Crystal, Case, Functional, Remark, Thermochemical threshold at 0 K [eV]
gas-phase ion-pair formation e⁻ + OtBu → Me2CO⁺ + CH3⁻ + e⁻, parent molecule: tert-butoxyl radical, ωB97M-V//ωB97X-D3(BJ), not checked against measurements, 9.60
the gas-phase dissociative ionization e⁻ + MoF5(SMe) → MoF4(SMe) + F⁺ + 2 e⁻, -, ωB97M-V//ωB97X-D3(BJ), not checked against measurements, 20.32
dissociative attachment process e + MoHCl2 → H + MoCl2⁻ in the gas phase, -, ωB97M-V//ωB97X-D3(BJ), not checked against measurements, 0.11
the gas-phase dissociative ionization e⁻ + BMe(OtBu) → BMe⁺ + OtBu + 2 e⁻, -, PBE0-D3(BJ)//ωB97X-D3(BJ), not checked against measurements, 13.42